When *CH2C → *CHC + *H on the Si/Ti-terminated Ti5Si3(0001) facet is calculated with r2SCAN+rVV10//rev-vdW-DF2 (remark: the same calculation in rev-vdW-DF2 missed its lab check; run without spin, with rev-vdW-DF2's change with spin added; the program warned about an electronic state; an adsorbed atom has sunk below the surface), the reaction barrier measured from the adsorbed reactant is 0.50 eV.
We ran r2SCAN ΔSCF on r2SCAN+rVV10 geometries on an F atom (bonded to C; one of 2 alike) of intact adsorbed CF2 on amorphous Al2O3 surface at a coverage of 7.2 F atoms per nm² (adsorbed at a surface density of 0.90 × 10¹⁴ per cm²) (remark: its lab check passed, but had no case like this; one small patch, and a learned potential made the glass; the surface is metastable, as it has a lower form; at best metastable, as a reacted form is lower; less sure, as electrons probably drifted into a level that the hole pulls down) and found that its F 1s core ionization energy (relative to the vacuum level of the surface with no adsorbate, calibrated using one experimental peak) is 696.28 eV.
When substitutional Ni on the Ti site (Ni_Ti) in anatase (TiO2) (spin state with total moment 2 μB for defect charge +2 and 1 μB for defect charge +1) is calculated with DFT (r2SCAN) (remark: the same atoms are lower as another defect; one charge would lose its carrier to a band; the host also self-traps holes; such energies were too low in their lab check), the vertical photoionization energy for hole emission from charge state +2 is 0.83 eV.
We ran HSE06 ΔSCF on r2SCAN+rVV10 geometries on an Al atom (bonded to 3 Cl, and to O of the surface) of intact adsorbed AlCl3 on siloxane-bridged α-quartz SiO2(0001), bare (adsorbed at a surface density of 0.70 × 10¹⁴ per cm²) (remark: its lab check passed, but had no case like this; its calibration, in a metal, may not carry over) and found that its Al 2p3/2 core ionization energy (relative to the vacuum level of the surface with no adsorbate, calibrated using one experimental peak) is 80.80 eV.
When Ga on the As site next to Ga on the As site (Ga_As–Ga_As) in ZB GaAs (charge +1, spin 1/2, about Cs symmetry, nucleus: Ga with 4 Ga at 2.56 to 2.91 Å, part of the defect and with the most spin) is calculated with r2SCAN on HSE06 geometries (remark: the ground state is unsure; the isotropic part lacks core polarization; in a test radical the isotropic part was over 25% off the all-electron value), the isotropic hf interaction constant a of ⁶⁹Ga is -189 MHz and the ⁶⁹Ga anisotropic hyperfine parameter b (A∥ = a + 2b) is 78.1 MHz.
When antipolar orthorhombic (Pbca) Hf0.5Zr0.5O2 with Er on 6.25% of the cation sites and compensating vacancies on 1.56% of the O sites (clamped to the polar phase's (001) plane at -2% biaxial strain, in its own lowest orientation, one quasi-random Hf15Zr15Er2O63 cell) is calculated with r2SCAN+rVV10, the cell volume normalized per cation site is 33.59 Å³ and the average in-plane normal stress, (σ1 + σ2)/2, tension positive is -0.1 GPa.
When the gas-phase oxidative addition of CH3CH2I to NiCl2 to form Ni(C2H5)Cl2I is calculated with ωB97M-V//ωB97X-D3(BJ), the Eckart tunneling correction factor for the highest transition state at 100 °C is 1, the Eckart tunneling correction factor for the highest transition state at 200 °C is 1, the Eckart tunneling correction factor for the highest transition state at 300 °C is 1 and the Eckart tunneling correction factor for the highest transition state at 400 °C is 1.
When a free-standing slab model of the anatase (I41/amd) TiO2 (101) surface containing 6 cation layers (bare 2×1 supercell of 39 Å² with 1 Ba substituting for Ti and 1 O vacancy, dopants in cation layer 2 from the surface) is calculated with one-shot HSE06 on r2SCAN+rVV10 orbitals and geometries (remark: not checked against measurements; the k-mesh can miss a band edge), the IE (dopant-side face) is 8.66 eV and the ionization energy at the surface far from the dopants is 8.39 eV.
When Mo in an interstitial position (Mo_i) in wurtzite GaN (defect charge of +4) is calculated with DFT (r2SCAN) (remark: such values missed their lab check, which had only other elements), the Ga 2p EB(defective) − EB(pristine) in the initial-state picture for an atom 2.4 Å from the defect centre is 2.35 eV, the initial-state Ga 2p core-level binding energy shift relative to the pristine crystal, averaged over 2 atoms at 2.6 Å from the defect center (lower value of 2 inequivalent site types at that distance) is 2.08 eV, the initial-state ΔEB(Ga 2p) w.r.t. perfect crystal (avg. of 2 atoms at r = 2.6 Å from defect center, higher-valued of 2 site types at this r) is 2.27 eV, the Ga 2p EB(defective) − EB(pristine) in the initial-state picture for an atom 2.9 Å from the defect centre is 1.63 eV and the Ga 2p ΔBE (initial state, defective minus perfect crystal, 2-atom average at 3.6 Å from the defect center) is 1.38 eV.
We ran transition-state theory with Eckart tunneling on r2SCAN-D4//ωB97X-D3(BJ) on the gas-phase protolysis WO(NH2)2F2 + NH3 → WO(NH2)3F + HF (remark: the same calculation in ωB97M-V missed its lab check on rates) and found that its log10 k_HPL at 100 °C (k in cm³/molecule/s) is -18.7, its log10 k_HPL at 200 °C (k in cm³/molecule/s) is -17.6, its log10 k_HPL at 300 °C (k in cm³/molecule/s) is -16.8 and its log10 k_HPL at 400 °C (k in cm³/molecule/s) is -16.3.
We ran TASK on r2SCAN+rVV10 geometries on a short-circuited RuAl(110)/Hf0.5Zr0.5O2(001)/RuAl(110) capacitor with a ferroelectric Pca2_1 film (8-cation-plane ordered film, CsCl-type RuAl strained to the film lattice, abrupt single-domain model, cubic fluorite as the zero of polarization, 1/2 F added for every outermost cation at the top interface, P directed toward it) (remark: not checked against measurements) and found that its top-contact Schottky barrier for electrons minus that of the stoichiometric contact is 0.53 eV.
We ran DD-PBE0 on r2SCAN geometries on interstitial Ta in a-SiCN:H with 39 at.% H (averaged over the lowest-energy site in each cell) (remark: not checked against measurements; the glass is a bond-switching model; an electronic state is unsure) and found that its trap level Et − Ev (+3/+2) is 1.11 eV.
We ran LAK ΔSCF on r2SCAN geometries on a random atom in amorphous indium gallium zinc oxide with an atomic ratio of In:Ga:Zn = 1:3:2 (free of defects) (remark: not checked against measurements; a learned potential made the glass) and found that its Zn 2p XPS binding-energy shift from the element's mean in the defect-free film (16-site average) is -0.04 eV, its Zn 2p binding energy minus its mean over Zn atoms in the defect-free film, lowest of 16 sites is -0.43 eV, its ΔBE(Zn 2p) relative to the Zn mean in the defect-free film (max of 16 sites) is 0.36 eV, its 1σ of the Zn 2p CLS (N = 16 sites) is 0.22 eV and its Zn 2p XPS binding-energy shift from the element's average in the defect-free film (mean over the 9 sites 4-fold coordinated by O) is -0.02 eV.
When an In atom (bonded to 5 O; to 6 O without the defect; 2.92 Å from the defect) at interstitial H (charge -1; as a hydroxyl; nearest metals Zn at 2.5 Å, In at 2.6 Å, In at 2.6 Å, Zn at 2.7 Å and In at 2.9 Å) in a-InZnO (In:Zn = 2:1) is calculated with LAK on r2SCAN geometries (remark: such values missed their lab check, which had only other elements; a learned potential made the glass; it may ionize in a larger cell; metals trap two of the electrons, and in HSE06 such forms are almost never as stable as charge +1; includes a lasting rearrangement of the glass), the nuclear quadrupole interaction constant C_Q(¹¹⁵In) is 268 MHz.
When the band of the skeletal bend at C bonded to Ni, O and Ru (mixed with the skeletal bend at Ni bonded to three C and three Ru; the lower in wavenumber of 2 such; one mode per cell) at the reacting site after the step Ni(CO)4 → Ni(CO)3* + CO* on clean Ru(0001) (cell area 1.0 nm²) is calculated with r2SCAN+rVV10 (remark: the product may have lower forms), the proportion of the band due to the named motion is 37 %.
We ran B2GP-PLYP-D3(BJ)//ωB97X-D3(BJ) on the gas-phase dissociative ionization e⁻ + PMe2(SiMe3) → PMe2⁺ + SiMe3 + 2 e⁻ (remark: not checked against measurements) and found that its thermochemical threshold Eth(0 K) is 10.95 eV.